hydroxylated monoclinic HfO2(-111), with 2.3 terminal OH and 2.3 bridging OH per nm², surface Hf atom (bonded to 6 O, and to O of the adsorbate; 1.6 Å below the adsorbate-free surface's top heavy atom) beside the adsorbed product of the step O-H* + Ir(acac)3 → O-Ir(acac)2* + Hacac, coverage 0.76 per nm²; HSE06 ΔSCF on r²SCAN+rVV10 geometries (remark: its lab check passed, but had no case like this; the product may have lower forms; less sure for a transition metal in a compound); ΔE_B(Hf 4f7/2) relative to the substrate line 0.18 eV